Q: What does r2SCAN+rVV10 give for the etch step F2(g) → F (on a further Si and a further Ge) + F (on a further Si), with the surface's Si-Ge parted (the first reaction of F2 near the Si-Ge dimer bond of (*GeF)(*Si)2SiF) on Si0.5Ge0.5(100)(2×1) with two F per dimer (one on each atom) (near the site: one Ge that starts bonded to F at 1.75, Si at 2.40, Si at 2.47 and Ge at 2.44 Å, 1.22 nm² cell) (remark: not checked against measurements; one random arrangement of the alloy)?
A: The adsorption energy before reaction (negative if bound) is -0.25 eV and the reaction energy (from the separated reactants to the product) is -5.64 eV.

Task: estimate the r2SCAN+rVV10 result for the reaction GeH3C4H9(g) → GeH2C4H9* + H* (dissociative adsorption) at the two atoms of one dimer (bare Ge and bare Ge) on otherwise H-covered Ge(001)-2×1 (2.56 nm² cell) (remark: not checked against measurements).
Answer: adsorption energy before reaction (negative if bound) -0.61 eV and reaction energy (from the separated reactants to the product) -2.01 eV

Task: estimate the rev-vdW-DF2//r2SCAN+rVV10 result for the reaction O-SiH2(NEt2)* + H2O → O-SiH(NEt2)(OH)* + H2 (co-reactant's ligand exchange; following O-H* + SiH2(NEt2)2 → O-SiH2(NEt2)* + HNEt2; the grafted Si is bonded to one O of the surface) on α-cristobalite SiO2(101) with 4.9 single silanols per nm² (1.63 nm² cell) (remark: not checked against measurements).
Answer: adsorption energy before reaction (negative if bound) -0.68 eV, reaction energy (from the separated reactants to the separated products) -0.99 eV, reaction energy (from the separated reactants to the separated products, at the best site found) -1.13 eV and reaction energy (from the separated reactants to the adsorbed products, before desorption) -0.48 eV

Task: estimate the r2SCAN+rVV10 result for the reaction N-H* + Ti(C5Me5)(OMe)3 → N-Ti(C5Me5)(OMe)2* + MeOH (first ligand exchange) on β-Si3N4(0001) (NH2: 6.0/nm², NH: 6.0/nm²) (slab area 1.50 nm² per cell) (remark: not checked against measurements).
Answer: adsorption energy before reaction (negative if bound) -0.93 eV, reaction energy (from the separated reactants to the separated products) 0.12 eV, reaction energy (from the separated reactants to the adsorbed products, before desorption) -0.39 eV and desorption energy of the gaseous product 0.51 eV

Q: What does r2SCAN+rVV10 give for the reaction H2Se(g) → SeH* + H* (dissociative adsorption; SeH goes to the Si adatom and H to the Si rest atom) at an adatom and the nearest rest atom (bare Si and bare Si) on clean Si(111)-2×2 with adatoms (1.54 nm² cell) (remark: not checked against measurements; its electronic state is in doubt; the surface has already gained unpaired spins)?
A: The adsorption energy before reaction (negative if bound) is -0.35 eV.

Q: What does rev-vdW-DF2//r2SCAN+rVV10 give for the reaction O-H* + WF6 → O-WF5* + HF (first ligand exchange) on 4H-SiC(0001), with one OH on each top Si atom (0.98 nm² cell) (remark: not checked against measurements; on the hexagonally stacked one of this polytype's two terraces; that state lies past the path's highest saddle)?
A: The adsorption energy before reaction (negative if bound) is -0.02 eV.

Q: What does ωB97M-V//r2SCAN+rVV10 give for the reaction CBr4(g) → CBr3* + Br* (dissociative adsorption; CBr3 goes to the P atom and Br to the Ga atom) at the two atoms of one dimer (bare Ga and bare P) on clean GaP(001)-2×4 with mixed dimers (2.36 nm² cell) (remark: not checked against measurements)?
A: The adsorption energy before reaction (negative if bound) is -0.51 eV and the reaction energy (from the separated reactants to the product) is -2.74 eV.